| Compound | Symmetry | Method | Bulk modulus [GPa] |
|---|---|---|---|
| AlNiTa | P-6m2 | MACE-MPA-0 (machine-learned potential) | 185 |
| GaIn4N5 | I-4 | PET-OMat-S (machine-learned potential) | 127 |
| Nb2TaSi2 | P4/mbm | HSE06 | 217 |
| Pd3AgTa6 | Amm2 | PET-OMAD-S (machine-learned potential) | 192 |
| Pd4S3O | I-42m | GGA-PBEsol | 124 |
| Al2GaIn2Sb5 | Imm2 | GGA-PBEsol | 49 |
| GaIn5S8 | I-4 | GGA-PBEsol | 39 |
| strontium metavanadate | C2/m | PET-OMat-S (machine-learned potential) | 59 |